Relaxed structures from a DFT study of Hf on Ge's site at the Lomer edge dislocation in Ge (Fd-3m)

They can include metastable forms and reference structures, such as a clean host or a free molecule. Learned potentials proposed many of the starting structures, and made any amorphous part.

The defect in the dipole's cell (Ge559Hf, charge +2), relaxed in r2SCAN:
560
Lattice="19.962 -20.1924 -2.0262 19.9653 20.1924 1.9898 0 0 16.0607" pbc="T T T"
Ge 20.037 -18.034 -0.019
Ge 22.144 -16.591 -0.023
Ge 18.157 -16.548 -0.021
Ge 20.495 -12.267 -0.022
Ge 24.502 -12.27 -0.025
Ge 16.597 -12.201 -0.018
Ge 12.653 -12.086 -0.016
Ge 14.665 -10.765 -0.017
Ge 18.572 -10.781 -0.02
Ge 22.504 -10.815 -0.025
Ge 26.57 -10.847 -0.027
Ge 8.642 -6.771 -0.007
Ge 12.644 -6.772 -0.013
Ge 16.532 -6.6 -0.018
Ge 20.423 -6.463 -0.024
Ge 24.45 -6.434 -0.027
Ge 28.569 -6.313 -0.028
Ge 32.669 -6.32 -0.029
Ge 10.646 -5.478 -0.009
Ge 6.775 -5.266 -0.006
Ge 14.518 -5.265 -0.012
Ge 18.377 -5.044 -0.02
Ge 22.37 -4.999 -0.024
Ge 34.817 -4.957 -0.031
Ge 26.428 -4.943 -0.027
Ge 30.627 -4.792 -0.029
Ge 9.402 -1.311 -0.009
Ge 11.898 -1.314 -0.006
Ge 5.633 -0.823 -0.003
Ge 15.681 -0.815 -0.016
Ge 27.878 -0.77 -0.027
Ge 1.601 -0.745 -0.001
Ge 19.785 -0.693 -0.021
Ge 37.49 -0.692 -0.036
Ge 33.389 -0.575 -0.033
Ge 24.17 -0.348 -0.025
Ge 22.236 -3.517 1.949
Ge 24.174 -2.004 1.906
Ge 28.78 2.53 1.946
Ge 19.677 -19.442 1.989
Ge 22.333 -15.157 1.985
Ge 18.354 -15.13 1.986
Ge 20.394 -13.696 1.984
Ge 24.422 -13.738 1.982
Ge 16.522 -13.573 1.989
Ge 10.638 -9.427 1.993
Ge 14.668 -9.422 1.989
Ge 18.578 -9.384 1.986
Ge 22.511 -9.36 1.98
Ge 26.575 -9.342 1.981
Ge 30.61 -9.342 1.98
Ge 8.627 -8.103 2.001
Ge 12.661 -8.106 1.994
Ge 16.601 -7.975 1.989
Ge 20.508 -7.899 1.981
Ge 24.512 -7.909 1.978
Ge 28.59 -7.831 1.98
Ge 10.647 -4.176 1.998
Ge 6.868 -3.904 2.001
Ge 14.428 -3.903 1.994
Ge 18.2 -3.618 1.979
Ge 26.307 -3.493 1.995
Ge 34.956 -3.496 1.977
Ge 30.658 -3.288 2.005
Ge 8.873 -2.603 1.997
Ge 12.423 -2.603 2.002
Ge 5.189 -2.22 2.005
Ge 16.115 -2.216 1.992
Ge 20.092 -2.13 1.976
Ge 37.147 -2.109 1.973
Ge 28.34 -2.047 2.01
Ge 32.985 -1.98 1.984
Ge 8.269 1.968 2.002
Ge 13.008 1.965 1.995
Ge 4.099 2.111 2.005
Ge 17.175 2.11 1.991
Ge 21.183 2.164 1.971
Ge 36.045 2.222 1.971
Ge 32.358 2.616 1.991
Ge 10.636 3.236 1.998
Ge 6.297 3.494 2.001
Ge 14.977 3.491 1.997
Ge 19.084 3.606 1.997
Ge 22.989 3.739 2.048
Ge 26.749 3.857 1.981
Ge 34.37 3.916 1.976
Ge 30.546 4.15 1.954
Ge 8.618 7.824 1.999
Ge 12.666 7.821 1.997
Ge 16.741 7.919 1.997
Ge 20.74 7.934 1.995
Ge 24.65 7.988 1.985
Ge 28.578 8.106 1.977
Ge 10.643 9.33 1.998
Ge 14.675 9.341 1.997
Ge 18.734 9.38 1.995
Ge 22.676 9.404 1.989
Ge 26.58 9.433 1.986
Ge 30.604 9.426 1.976
Ge 24.728 13.586 1.987
Ge 16.826 13.741 1.995
Ge 20.853 13.703 1.992
Ge 22.891 15.137 1.989
Ge 18.914 15.162 1.991
Ge 24.927 2.226 2.071
Ge 20.045 -18.034 3.996
Ge 22.149 -16.59 3.992
Ge 18.168 -16.546 3.994
Ge 20.495 -12.267 3.992
Ge 24.501 -12.271 3.989
Ge 16.597 -12.202 3.997
Ge 12.651 -12.094 3.991
Ge 14.662 -10.77 3.993
Ge 18.571 -10.782 3.993
Ge 22.504 -10.814 3.988
Ge 26.57 -10.848 3.988
Ge 8.643 -6.772 4.008
Ge 12.642 -6.775 4.001
Ge 16.531 -6.601 3.995
Ge 20.427 -6.454 3.976
Ge 24.439 -6.444 3.987
Ge 28.57 -6.32 3.993
Ge 32.675 -6.328 3.996
Ge 10.645 -5.479 4.006
Ge 6.776 -5.267 4.008
Ge 14.516 -5.267 4.002
Ge 18.375 -5.042 3.988
Ge 22.375 -4.983 3.962
Ge 26.418 -4.965 3.99
Ge 34.817 -4.956 3.985
Ge 30.633 -4.809 4.002
Ge 9.395 -1.315 4.006
Ge 11.889 -1.317 4.009
Ge 5.632 -0.823 4.012
Ge 15.652 -0.823 3.998
Ge 1.6 -0.745 4.014
Ge 19.696 -0.738 3.988
Ge 23.737 -0.699 3.979
Ge 37.488 -0.69 3.98
Ge 27.839 -0.578 3.976
Ge 33.385 -0.553 3.984
Ge 7.861 0.552 4.009
Ge 13.423 0.551 4.003
Ge 3.755 0.693 4.013
Ge 17.534 0.693 3.999
Ge 21.586 0.761 3.987
Ge 25.6 0.838 4.028
Ge 35.61 0.827 3.981
Ge 29.352 1.3 3.989
Ge 31.845 1.312 3.989
Ge 10.639 4.771 4.006
Ge 6.432 4.956 4.008
Ge 14.845 4.953 4.005
Ge 18.9 5.038 4.004
Ge 22.843 5.12 4.044
Ge 26.728 5.255 3.99
Ge 34.475 5.276 3.984
Ge 30.586 5.457 3.97
Ge 8.589 6.305 4.006
Ge 12.688 6.303 4.005
Ge 16.812 6.453 4.006
Ge 20.815 6.531 4.021
Ge 24.724 6.617 3.993
Ge 28.599 6.768 3.981
Ge 32.591 6.76 3.972
Ge 14.682 10.843 4.005
Ge 18.742 10.829 4.004
Ge 22.681 10.798 3.996
Ge 26.581 10.773 3.993
Ge 24.654 12.215 3.994
Ge 16.743 12.277 4.003
Ge 20.753 12.277 3.999
Ge 12.673 12.357 4.006
Ge 19.1 16.595 4
Ge 23.081 16.554 3.997
Ge 21.202 18.04 3.996
Ge 19.679 -19.441 6.004
Ge 22.334 -15.156 6.001
Ge 18.358 -15.128 6.002
Ge 20.396 -13.693 6
Ge 24.423 -13.737 5.997
Ge 16.525 -13.572 6.007
Ge 10.637 -9.433 6.011
Ge 14.663 -9.429 6.004
Ge 18.579 -9.381 5.997
Ge 22.506 -9.363 5.996
Ge 26.572 -9.345 5.996
Ge 30.61 -9.344 5.997
Ge 8.63 -8.103 6.017
Ge 12.659 -8.109 6.01
Ge 16.596 -7.978 6.003
Ge 20.509 -7.893 5.988
Ge 24.506 -7.915 5.994
Ge 28.588 -7.835 5.998
Ge 10.64 -4.178 6.013
Ge 6.864 -3.906 6.016
Ge 14.417 -3.908 6.01
Ge 18.174 -3.631 5.998
Ge 22.164 -3.588 5.994
Ge 26.275 -3.501 5.995
Ge 34.948 -3.493 5.992
Ge 30.617 -3.251 5.994
Ge 8.867 -2.604 6.013
Ge 12.415 -2.605 6.017
Ge 5.186 -2.22 6.02
Ge 16.098 -2.218 6.008
Ge 20.059 -2.144 6
Ge 24.083 -2.103 5.997
Ge 37.142 -2.107 5.987
Ge 28.244 -1.978 5.996
Ge 32.975 -1.97 5.992
Ge 8.27 1.968 6.017
Ge 13.009 1.965 6.011
Ge 4.102 2.111 6.02
Ge 17.179 2.108 6.006
Ge 21.199 2.155 5.999
Ge 25.152 2.229 6.022
Ge 36.061 2.224 5.988
Ge 28.833 2.6 5.993
Ge 32.381 2.607 5.993
Ge 10.637 3.236 6.013
Ge 6.299 3.494 6.016
Ge 14.98 3.49 6.012
Ge 19.096 3.6 6.01
Ge 23.074 3.652 6.012
Ge 26.836 3.907 6.006
Ge 34.385 3.912 5.99
Ge 30.604 4.176 5.993
Ge 8.618 7.824 6.014
Ge 12.666 7.821 6.013
Ge 16.742 7.92 6.013
Ge 20.736 7.945 6.022
Ge 24.659 7.989 6.001
Ge 28.583 8.105 5.99
Ge 10.643 9.33 6.014
Ge 14.675 9.341 6.013
Ge 18.73 9.387 6.018
Ge 22.682 9.404 6.003
Ge 26.586 9.434 6.002
Ge 30.606 9.425 5.99
Ge 24.728 13.586 6.001
Ge 16.825 13.744 6.01
Ge 20.854 13.704 6.007
Ge 22.891 15.137 6.004
Ge 18.914 15.162 6.007
Ge 20.045 -18.034 8.011
Ge 22.149 -16.59 8.008
Ge 18.169 -16.545 8.009
Ge 20.494 -12.267 8.009
Ge 24.5 -12.271 8.005
Ge 16.601 -12.196 8.012
Ge 12.652 -12.093 8.024
Ge 10.642 -10.767 8.025
Ge 14.664 -10.767 8.019
Ge 18.576 -10.772 8.011
Ge 22.502 -10.815 8.006
Ge 26.568 -10.849 8.004
Ge 8.641 -6.772 8.024
Ge 12.638 -6.777 8.017
Ge 16.523 -6.607 8.011
Ge 20.405 -6.48 8.006
Ge 24.432 -6.451 8.004
Ge 28.561 -6.314 8.003
Ge 32.661 -6.315 8.001
Ge 10.643 -5.479 8.022
Ge 6.774 -5.267 8.024
Ge 14.511 -5.269 8.019
Ge 18.365 -5.049 8.009
Ge 22.347 -5.022 8.006
Ge 26.405 -4.959 8.003
Ge 34.811 -4.953 8
Ge 30.611 -4.783 8.001
Ge 9.393 -1.316 8.021
Ge 11.887 -1.317 8.024
Ge 5.632 -0.824 8.027
Ge 15.648 -0.824 8.014
Ge 1.601 -0.745 8.029
Ge 19.687 -0.743 8.009
Ge 23.732 -0.69 8.006
Ge 37.491 -0.689 7.995
Ge 27.835 -0.56 8.004
Ge 33.388 -0.553 7.998
Ge 7.86 0.552 8.024
Ge 13.42 0.551 8.019
Ge 3.756 0.694 8.028
Ge 17.53 0.693 8.016
Ge 21.578 0.753 8.013
Ge 25.611 0.825 8.01
Ge 35.615 0.827 7.995
Ge 29.366 1.31 7.999
Ge 31.858 1.317 8.002
Ge 10.64 4.771 8.021
Ge 6.433 4.956 8.024
Ge 14.848 4.951 8.019
Ge 18.908 5.032 8.016
Ge 22.883 5.068 8.012
Ge 26.741 5.285 8.002
Ge 34.478 5.275 7.999
Ge 30.607 5.482 8
Ge 8.589 6.305 8.022
Ge 12.691 6.301 8.02
Ge 16.818 6.45 8.019
Ge 20.843 6.501 8.017
Ge 24.727 6.619 8.01
Ge 28.614 6.783 8.005
Ge 32.609 6.777 7.999
Ge 14.683 10.841 8.023
Ge 18.736 10.84 8.018
Ge 22.686 10.797 8.011
Ge 26.585 10.774 8.008
Ge 24.656 12.216 8.009
Ge 16.739 12.283 8.018
Ge 20.755 12.277 8.014
Ge 12.674 12.352 8.025
Ge 19.096 16.596 8.015
Ge 23.078 16.554 8.013
Ge 21.2 18.04 8.011
Ge 19.677 -19.442 10.018
Ge 22.332 -15.157 10.016
Ge 18.354 -15.129 10.019
Ge 20.393 -13.694 10.016
Ge 24.422 -13.737 10.013
Ge 16.524 -13.57 10.02
Ge 10.638 -9.427 10.03
Ge 14.668 -9.42 10.023
Ge 18.58 -9.38 10.024
Ge 22.507 -9.363 10.014
Ge 26.572 -9.345 10.011
Ge 30.61 -9.345 10.007
Ge 8.627 -8.103 10.033
Ge 12.661 -8.105 10.029
Ge 16.601 -7.972 10.025
Ge 20.51 -7.892 10.027
Ge 24.506 -7.914 10.014
Ge 28.588 -7.835 10.008
Ge 10.641 -4.178 10.029
Ge 6.864 -3.905 10.032
Ge 14.417 -3.907 10.025
Ge 18.174 -3.632 10.017
Ge 22.164 -3.588 10.015
Ge 26.275 -3.501 10.011
Ge 34.948 -3.492 10.007
Ge 30.617 -3.252 10.009
Ge 8.867 -2.603 10.029
Ge 12.416 -2.605 10.032
Ge 5.186 -2.22 10.035
Ge 16.099 -2.218 10.024
Ge 20.06 -2.144 10.022
Ge 24.084 -2.103 10.016
Ge 37.143 -2.107 10.001
Ge 28.244 -1.978 10.011
Ge 32.974 -1.97 10.005
Ge 8.27 1.968 10.032
Ge 13.009 1.965 10.027
Ge 4.102 2.111 10.035
Ge 17.179 2.108 10.024
Ge 21.199 2.154 10.022
Ge 25.151 2.23 9.994
Ge 36.062 2.225 10.002
Ge 28.833 2.6 10.004
Ge 32.381 2.607 10.011
Ge 10.637 3.236 10.029
Ge 6.299 3.494 10.031
Ge 14.98 3.49 10.027
Ge 19.096 3.6 10.026
Ge 23.074 3.652 10.017
Ge 26.835 3.907 10
Ge 34.385 3.912 10.007
Ge 30.604 4.176 10.008
Ge 8.617 7.823 10.029
Ge 12.667 7.819 10.027
Ge 16.744 7.917 10.025
Ge 20.737 7.944 10.009
Ge 24.659 7.989 10.016
Ge 28.584 8.105 10.017
Ge 10.644 9.326 10.028
Ge 14.679 9.335 10.026
Ge 18.731 9.386 10.018
Ge 22.682 9.404 10.02
Ge 26.587 9.434 10.016
Ge 24.726 13.586 10.017
Ge 16.821 13.745 10.026
Ge 20.852 13.704 10.022
Ge 22.889 15.138 10.02
Ge 18.911 15.163 10.022
Ge 20.037 -18.034 12.027
Ge 22.144 -16.591 12.023
Ge 18.157 -16.547 12.025
Ge 20.495 -12.267 12.025
Ge 24.501 -12.271 12.021
Ge 16.597 -12.201 12.029
Ge 12.653 -12.086 12.032
Ge 14.665 -10.764 12.03
Ge 18.572 -10.781 12.028
Ge 22.504 -10.814 12.023
Ge 26.569 -10.848 12.02
Ge 8.642 -6.771 12.04
Ge 12.644 -6.771 12.034
Ge 16.533 -6.598 12.031
Ge 20.428 -6.453 12.037
Ge 24.44 -6.444 12.02
Ge 28.571 -6.32 12.012
Ge 32.675 -6.329 12.006
Ge 10.645 -5.478 12.038
Ge 6.775 -5.266 12.04
Ge 14.518 -5.264 12.036
Ge 18.377 -5.039 12.033
Ge 26.42 -4.965 12.017
Ge 34.818 -4.958 12.011
Ge 30.633 -4.809 12.001
Ge 9.395 -1.315 12.037
Ge 11.889 -1.317 12.039
Ge 5.632 -0.823 12.043
Ge 15.652 -0.823 12.031
Ge 1.6 -0.745 12.044
Ge 19.695 -0.738 12.03
Ge 23.738 -0.699 12.033
Ge 37.488 -0.69 12.009
Ge 27.839 -0.579 12.031
Ge 33.385 -0.553 12.011
Ge 7.861 0.552 12.04
Ge 13.423 0.551 12.035
Ge 3.755 0.694 12.043
Ge 17.534 0.693 12.034
Ge 21.586 0.761 12.039
Ge 25.601 0.837 11.989
Ge 35.611 0.827 12.008
Ge 29.352 1.3 12.01
Ge 31.845 1.312 12.015
Ge 10.639 4.771 12.037
Ge 6.431 4.956 12.039
Ge 14.845 4.952 12.034
Ge 18.9 5.037 12.029
Ge 22.843 5.119 11.982
Ge 26.727 5.256 12.013
Ge 34.476 5.278 12.012
Ge 30.586 5.457 12.03
Ge 8.588 6.305 12.037
Ge 12.689 6.302 12.035
Ge 16.813 6.452 12.033
Ge 20.815 6.53 12.013
Ge 24.724 6.618 12.026
Ge 28.6 6.768 12.029
Ge 32.592 6.761 12.024
Ge 14.684 10.84 12.03
Ge 18.742 10.829 12.03
Ge 22.681 10.799 12.027
Ge 26.581 10.774 12.023
Ge 24.654 12.216 12.025
Ge 16.743 12.276 12.031
Ge 20.752 12.277 12.029
Ge 12.675 12.352 12.028
Ge 19.097 16.596 12.03
Ge 23.078 16.554 12.028
Ge 21.2 18.04 12.026
Ge 22.376 -4.982 12.05
Ge 24.93 2.225 13.946
Ge 19.677 -19.442 14.034
Ge 22.331 -15.158 14.031
Ge 18.353 -15.131 14.033
Ge 20.393 -13.696 14.031
Ge 24.422 -13.738 14.028
Ge 16.52 -13.574 14.036
Ge 10.639 -9.425 14.042
Ge 14.668 -9.421 14.036
Ge 18.578 -9.383 14.035
Ge 22.511 -9.359 14.03
Ge 26.575 -9.342 14.027
Ge 30.61 -9.342 14.024
Ge 8.626 -8.103 14.048
Ge 12.662 -8.104 14.042
Ge 16.601 -7.974 14.038
Ge 20.509 -7.898 14.034
Ge 24.512 -7.909 14.03
Ge 28.591 -7.831 14.025
Ge 10.647 -4.176 14.044
Ge 6.868 -3.904 14.048
Ge 14.429 -3.902 14.042
Ge 18.2 -3.617 14.037
Ge 26.308 -3.493 14.011
Ge 34.957 -3.498 14.02
Ge 30.659 -3.288 13.998
Ge 8.873 -2.602 14.045
Ge 12.423 -2.603 14.047
Ge 16.115 -2.215 14.04
Ge 20.093 -2.129 14.047
Ge 37.146 -2.109 14.016
Ge 28.341 -2.046 13.998
Ge 32.985 -1.981 14.012
Ge 8.269 1.968 14.047
Ge 13.009 1.965 14.043
Ge 17.175 2.109 14.04
Ge 36.045 2.222 14.018
Ge 32.36 2.617 14.013
Ge 10.636 3.235 14.045
Ge 6.296 3.494 14.046
Ge 14.978 3.49 14.043
Ge 19.085 3.605 14.04
Ge 22.991 3.737 13.982
Ge 26.75 3.859 14.025
Ge 34.372 3.917 14.019
Ge 30.547 4.149 14.048
Ge 8.618 7.824 14.044
Ge 12.665 7.821 14.042
Ge 16.741 7.919 14.04
Ge 20.74 7.934 14.035
Ge 24.651 7.988 14.032
Ge 28.578 8.106 14.03
Ge 10.643 9.33 14.043
Ge 14.675 9.341 14.041
Ge 18.733 9.38 14.04
Ge 22.676 9.404 14.034
Ge 26.58 9.433 14.032
Ge 30.603 9.426 14.029
Ge 24.728 13.586 14.033
Ge 16.826 13.741 14.039
Ge 20.853 13.703 14.037
Ge 22.89 15.137 14.035
Ge 18.913 15.162 14.037
Ge 22.237 -3.515 14.059
Ge 5.188 -2.22 14.05
Ge 24.176 -2.004 14.108
Ge 4.099 2.111 14.05
Ge 21.183 2.162 14.051
Ge 28.779 2.531 14.052
Ge 13.437 0.552 16.05
Ge 17.574 0.699 16.047
Ge 21.73 0.776 16.044
Ge 35.609 0.822 16.025
Ge 29.397 1.156 16.03
Ge 31.907 1.331 16.031
Hf 26.28 1.437 16.041
Ge 14.844 4.953 16.05
Ge 18.896 5.037 16.047
Ge 22.858 5.084 16.043
Ge 26.713 5.25 16.032
Ge 34.472 5.275 16.028
Ge 30.591 5.481 16.03
Ge 16.811 6.455 16.049
Ge 20.826 6.511 16.047
Ge 24.714 6.616 16.04
Ge 28.589 6.767 16.035
Ge 32.6 6.772 16.028
Ge 14.682 10.843 16.049
Ge 18.741 10.829 16.048
Ge 22.681 10.797 16.042
Ge 26.58 10.774 16.039
Ge 24.653 12.215 16.04
Ge 16.743 12.277 16.048
Ge 20.752 12.277 16.044
Ge 12.673 12.357 16.048
Ge 19.1 16.595 16.045
Ge 23.08 16.554 16.043
Ge 21.202 18.04 16.041
Ge 7.862 0.552 16.055
Ge 3.756 0.693 16.058
Ge 10.638 4.772 16.052
Ge 6.431 4.956 16.054
Ge 8.588 6.306 16.052
Ge 12.688 6.303 16.05
